Computed values

Compound & Method & Si-I distance in the transition state (breaking bond) [Å] & Magnitude of the transition state's imaginary frequency (rigid slab) [cm-1] & Net Bader charge on the adsorbate in the transition state [e] & Zero-point correction to the forward barrier [eV] \\
\hline
SiCl$_{3}$I* dissociation to SiCl$_{3}$* and I* on NiSi(010) with mixed Ni/Si termination (indexed with b < a < c) & rev-vdW-DF2 & 2.59 & 97 & -0.12 & -0.02 \\